According to HSE06, rhombohedral HfPbCa3O6 [#167] has a calculated direct band gap of 3.59 eV.